the reaction SiCl3I* → SiCl3* + I* on Si-terminated HfSi(210) (axes b < c < a) was studied in harmonic transition-state theory on optB88-vdW//rev-vdW-DF2 (remark: the same calculation in rev-vdW-DF2 missed its lab check on barriers; the barrier may be too low, as DFT didn't follow the whole path; it probably has a faster way to split), where its base-10 logarithm of the per-site reverse rate constant in s⁻¹ at 300 °C and unit coverages equals 2.4 and its log10 of the fraction of gas-phase collisions with the surface that lead to reaction at 300 °C equals 0.0. heavily doped SiGe (F-43m) with 3.7% substitution of Ge by B ([B] = 8.7×10²⁰ cm⁻³) (atomically ordered alloy, neutral dopants on a regular lattice, r2SCAN cell of the dopant-free crystal, SOC off) was studied in HSE06 on r2SCAN geometries (remark: not checked against measurements), where its ratio of free-hole concentration to dopant concentration equals 1 and its calculated band gap Eg of the undoped host equals 1.100 eV. wz-Al₀.₇₅Sc₀.₂₅N with a cation-site La concentration of 8.33% ((0001) film, +1% biaxial strain, one Al₃₂Sc₁₂La₄N₄₈ SQS) was studied in r2SCAN+rVV10, where its effective coordination number around N equals 3.6 and its average first-shell bond length of N equals 1.960 Å. Within optB88-vdW//rev-vdW-DF2, SiFI* → SiI* + F* on the Si/Ti-terminated C54-TiSi₂(131) surface (lattice parameters a < b < c) (remark: the same calculation in rev-vdW-DF2 missed its lab check) is found to have a transition-state energy relative to the adsorbed reactant of 0.12 eV. the gas-phase reaction PH2(OtBu) → PH + tBuOH was studied in CCSD(T)//PBE0-D3(BJ) (remark: not checked against measurements), where its reaction enthalpy change, ΔH_rxn (298 K) equals 203.4 kJ/mol. Dichlorobis(cyclopentadienyl)hafnium adsorbed on a full inhibitor layer of acetylacetone (enol) (bound by Hacac → C5H7O2* + ½ H2; 2.5 per nm²), less one molecule per cell, on bare Ru(0001) (1.57 nm² cell, gas at 10 Pa) was studied in transition-state theory on rev-vdW-DF2//r2SCAN+rVV10 (remark: not checked against measurements; with estimated vibrations), where its log10 θeq of the intact molecule at 250 °C, neglecting reactions equals -5.1. the gas-phase ion-pair formation e⁻ + ZnMe(CH2SiMe3) → Zn(CH2SiMe3)⁺ + CH3⁻ + e⁻ was studied in r2SCAN-D4//ωB97X-D3(BJ) (remark: not checked against measurements), where its 0 K thermochemical limit for the reaction equals 10.00 eV. Within DFT (PBEsol), the band of the Al-O stretch of OH bonded to two Al and Hf (mixed with the skeletal bend at Al bonded to six O; the higher in wavenumber of 2 such; one mode per cell) at the reacting site after the step O-H* + O-HfCl3* → (O)2HfCl2* + HCl (earlier: HfCl4 binds at O-H and loses Cl as HCl) on hydroxylated α-Al2O3(0001), with 15.3 bridging OH per nm² (1.4 nm² cell) (remark: such values missed their lab check in r2SCAN+rVV10; the product may have lower forms; less sure, as it couples to atoms that were held) is found to have a harmonic vibrational frequency of 676 cm⁻¹. Within ωB97X-D3(BJ), gaseous RhCp(PH3)⁻ (doublet, anion of: (cyclopentadienyl)(phosphine)rhodium) is found to have a Hirshfeld atomic charge of Rh of -0.08 e, a charge on the Cp moiety from Hirshfeld population analysis of -0.66 e, a Hirshfeld charge of the phosphine ligand of -0.26 e, a net Hirshfeld spin population at the Rh site of 0.81, a Cp spin population (Hirshfeld) of 0.12 and a Hirshfeld spin population summed over the atoms of the phosphine ligand of 0.07. ZrO₂ in the antipolar Pbca structure with a cation-site Ti doping level of 6.25% (epitaxial constraint: polar phase (001), biaxial strain 0%, orientation of lowest energy for this phase, 1 SQS, Zr₃₀Ti₂O₆₄) was studied in DFT-LDA (remark: not checked against measurements), where its shortest lattice parameter of the pseudocubic cell equals 4.968 Å, its median of the three pseudocubic lattice parameters equals 4.995 Å and its largest pseudocubic lattice parameter equals 5.201 Å. Within PBE0-D3(BJ)//ωB97X-D3(BJ), the gas-phase abstraction Ru(Me-amd)2(CO)2 + H → Ru(CH3NC(CH2)NCH3)(Me-amd)(CO)2 + H2 (Me-amd: N,N'-dimethylacetamidinate) (remark: the same calculation in ωB97M-V missed its lab check on transition metals' reaction enthalpies) is found to have an enthalpy change from reactants to products at 298 K of -31.8 kJ/mol. aluminum (Fm3̄m, cubic) (pure shear stress on the (001) plane in the [100] direction) was studied in r2SCAN meta-GGA, where its strain normal to the shear plane at 1.4% shear strain equals 0.0 %, its strain normal to the shear plane at 3.5% shear strain equals 0.2 %, its strain normal to the shear plane at 7% shear strain equals 0.6 %, its strain normal to the shear plane at 10.5% shear strain equals 1.4 % and its strain normal to the shear plane at 14% shear strain equals 2.4 %. Within r2SCAN+rVV10//rev-vdW-DF2, SiClI adsorbed on Si-terminated MnP-type RhSi(011) (axes b < a < c) (remark: the same calculation in rev-vdW-DF2 missed its lab check) is found to have an energy of formation from HCl(g), SiH₄(g), HI(g) and H₂(g) of -3.16 eV. substitutional NH₂ on the Se site in a freestanding 2H-MoSe₂ monolayer was studied in dielectric-dependent range-separated hybrid r2SCAN (remark: such values missed their lab check), where its (+/0) charge transition level above the VBM equals 1.29 eV, its (+/0) charge transition level below the CBM equals 1.15 eV, its (+1/0) charge transition level relative to the vacuum level equals -4.70 eV, its (0/-) charge transition level above the VBM equals 2.20 eV, its (0/-) charge transition level below the CBM equals 0.23 eV and its (0/-1) charge transition level relative to the vacuum level equals -3.78 eV. Within rev-vdW-DF2 + harmonic transition-state theory, outward diffusion of O at the Si-terminated TaSi2(10-12) surface (the most weakly bound atom of an adsorbed layer of 4.9 O atoms/nm² (5 per cell), with the others left on the surface, from its most stable site up to 2.15 Å deep to that on the surface) (remark: not checked against measurements; the saddle leads to a state with a displaced host atom) is found to have a base-10 logarithm of the rate constant in s⁻¹ at 200 °C of 7.8, a base-10 logarithm of the rate constant in s⁻¹ at 300 °C of 8.8 and a base-10 logarithm of the rate constant in s⁻¹ at 400 °C of 9.4. Within CCSD(T)//PBE0-D3(BJ), the gas-phase reaction MgCp(NMe2) → MgCp + NMe2 (remark: not checked against measurements) is found to have a bond dissociation enthalpy, ΔH_298 of 286.6 kJ/mol. An N atom (in BCl2H5HfN3; bonded to H, B and Hf; donating an H bond to N) of the adsorbed product of the step Hf-N-H* + BCl3 → Hf-N-BCl2* + HCl (earlier: HfCl4 binds at N-H and loses Cl as HCl, then NH3 replaces the grafted group's Cl with NH2, releasing HCl (three times)) on β-Si₃N₄(0001) (6.0 NH₂/nm², 6.0 NH/nm²) (coverage 0.67 × 10¹⁴ cm⁻²) was studied in HSE06 ΔSCF on r2SCAN+rVV10 geometries (remark: its lab check passed, but had no case like this; the product may have lower forms), where its N 1s core ionization energy (relative to the vacuum level of the surface with no adsorbate, calibrated using one experimental peak) equals 400.02 eV and its N 1s binding energy shift relative to the substrate peak equals -0.42 eV. Within optB88-vdW//r2SCAN+rVV10, an inhibitor layer of aniline (bound by aniline → C6H6N* + ½ H2) on clean Cu(111) (simulation cell cross-section 1.48 nm²) (remark: r2SCAN+rVV10 missed its lab check on layers' densities and losses) is found to have an incremental reaction energy per molecule from 0 to 0.7 molecules per nm² of -0.18 eV, an incremental reaction energy per molecule from 0.7 to 1.3 molecules per nm² of -0.16 eV, an incremental reaction energy per molecule from 1.3 to 2 molecules per nm² of -0.29 eV, an incremental reaction energy per molecule from 2 to 2.7 molecules per nm² of -0.38 eV, an incremental reaction energy per molecule from 2.7 to 3.4 molecules per nm² of -0.35 eV and an incremental reaction energy per molecule from 3.4 to 4 molecules per nm² of -0.60 eV. Within r2SCAN+rVV10, Sn(NMe2)4 adsorbed on chlorinated monoclinic HfO2(-111), with 2.3 terminal Cl and 6.9 bridging Cl per nm² (coverage 0.76 per nm², intact) (remark: not checked against measurements) is found to have an E_slab+ads − E_slab − E_ads,free of -0.69 eV. Within ωB97X-D3(BJ), gaseous GaH(NH2)⁺ (singlet, cation of: amidohydridogallium) is found to have an E_ZPE of 0.867 eV, a lowest harmonic vibrational frequency of 305 cm⁻¹ and a highest harmonic vibrational frequency of 3677 cm⁻¹. Within scalar-relativistic ωB97M-V, a single gas-phase pair of neutral F and Co atoms (lowest electronic state found, head-on collision, vs. center-of-mass energy) (remark: not checked against measurements) is found to have a r_min at 1 eV of 1.312 Å, a r_min at 3 eV of 1.261 Å, a r_min at 10 eV of 1.149 Å, a r_min at 30 eV of 0.988 Å, a r_min at 100 eV of 0.764 Å and a r_min at 300 eV of 0.567 Å. Within HSE06 on r2SCAN geometries, an O atom (bonded to 2 Ga and 1 Zn at 1.82 to 1.97 Å) in low-density a-InGaZnO₄ model with ρ = 5.24 g·cm⁻³ (quenched sample no. 2, free of defects) (remark: such values missed their lab check; a learned potential made the glass) is found to have a NQCC C_Q for ¹⁷O of 4.47 MHz. a 6-atom Mo cluster on monolayer MoTe2 (unreacted with the surface) was studied in rev-vdW-DF2 (remark: the same calculation in r2SCAN+rVV10 missed its lab check; rests on an intact structure that is metastable against reacting with the surface), where its energy of the heaped or upright form less the flat-lying form equals -1.93 eV. single Mo atom on S-deficient freestanding monolayer 1H-MoS₂, one S atom removed from the top surface was studied in RPBE on r2SCAN+rVV10 geometries (remark: not checked against measurements; from below, a trap on the path costs more to leave; assumes that the spin changes freely), where its Ea for penetration of the sheet from above, from the landing site equals 3.65 eV and its Eb(bottom→top) through the sheet, referenced to the landing site equals 1.62 eV. Within PBE0-D3(BJ)//ωB97X-D3(BJ), gaseous Bi(SH)2 (name: bis(sulfanyl)bismuth) (remark: not checked against measurements) is found to have an IE_v of 7.62 eV, an adiabatic IP of 7.28 eV, an electron affinity at the fixed neutral geometry of 1.60 eV, an adiabatic electron affinity of 1.93 eV and an anion VDE of 2.07 eV. Within r2SCAN ΔSCF on r2SCAN+rVV10 geometries, a C atom (bonded to 2 H, N and C; one of 3 alike) of intact adsorbed NEt3 on bare TiN (100) substrate (coverage 0.86 × 10¹⁴ cm⁻²) (remark: not checked against measurements) is found to have an initial-state part of the C 1s shift (relative to C bonded to 2 H, N and C in gaseous NEt3, after adding the adsorbate-free surface's work function) of 0.76 eV. An O atom (bonded to 2 In and 2 Zn; 2.70 Å from the defect) at interstitial H (charge -1; as H on metal; nearest metals In at 1.7 Å, Zn at 2.4 Å, Zn at 2.4 Å, Zn at 2.5 Å and In at 2.8 Å) in amorphous oxide with a metal composition of In:Ga:Zn = 3:1:2 was studied in HSE06 on r2SCAN geometries (remark: such values missed their lab check; a learned potential made the glass; usually not the lowest form at this charge), where its NQCC C_Q for ¹⁷O equals -2.37 MHz. Within r2SCAN meta-GGA, a Si dangling bond (backed by two Si and one O) near the interface of SiO2 on Si(001) (model 3) (0.7 Å into the Si from interface 2, total charge +1, reaction: Si-H → bare Si + H in a nearby bond) (remark: one path at one site in one model; the same calculation in HSE06 missed its lab check) is found to have an energy of the transition state relative to the neutral passivated site alone and a hole at the valence edge of Si of 2.46 eV and an energy of the final state relative to the neutral passivated site alone and a hole at the valence edge of Si of 1.76 eV. Within ωB97M-V/SMD//B3LYP-D4, HF(aq) + In(OH)₂(OIn(OH)₂(H₂O))(H₂O)(aq) → InF(OH)₂(H₂O)(aq) + In(OH)₃(H₂O)(aq) (un-ionized molecules at 1 M in pure water, without explicit solvation) (remark: checked against only a few measurements; the continuum hydrates HF too weakly) is found to have a change in Gibbs energy on reaction at 25 °C of -11.5 kJ/mol and an electronic energy of reaction of 18.0 kJ/mol. Within r2SCAN+rVV10, the reaction OH(surface) + 1/2 Cl2(g) → Cl(surface) + 1/2 O2(g) + 1/2 H2(g) on hydroxylated β-Ga₂O₃(010) (initially 5.8 terminal and 5.8 bridging OH/nm²) with 2.9 OH/nm² replaced by Cl (1.37 nm^2 surface supercell) (remark: not checked against measurements) is found to have an average ΔE of reaction over the coverage range from zero to the present coverage of 0.94 eV. the gas-phase ligand exchange Ir(acac)(CO)2 + AlCl3 → IrCl(CO)2 + Al(acac)Cl2 (acac: acetylacetonate) was studied in r2SCAN-D4//ωB97X-D3(BJ) (remark: not checked against measurements), where its relative enthalpy ΔH of the singlet TS in step 2 of 2 at 298 K (separated reactants as zero) equals -125.1 kJ/mol. Within optB88-vdW//r2SCAN+rVV10, the reaction MoO2Cl2 → MoO2Cl* + Cl* at a full inhibitor layer of methanesulfonic acid (bound by MeSO3H → CH3SO3* + ½ H2; 5.9 per nm²) on clean Mo(110) (simulation cell cross-section 1.54 nm²) (remark: not checked against measurements; includes a rearrangement of the surface; the inhibitors move aside, over an unknown barrier) is found to have a reaction energy from the separated reactants to the adsorbed products of 0.11 eV.